Within r2SCAN meta-GGA, ordered Hf₀.₅Ti₀.₅O₂ (Cmmm) is found to have an electron density of states mass of 1.4 m_e, an effective density of conduction states at 300 K of 3.9e+19 per cm³, a distance to the next conduction band of 0.35 eV, a hole mass of 2.0 m_e, a hole density of states mass of 2.0 m_e and an effective density of valence states at 300 K of 7.2e+19 per cm³.